Computed values

compound & symmetry & functional & remark & electron effective mass m* [mₑ] \\
\hline
Na2La2SeS3 & Cm & r2SCAN meta-GGA & doubtful & 0.66 \\
CaMg$_{2}$PAs & P3m1 & HSE06 hybrid DFT & - & 0.37 \\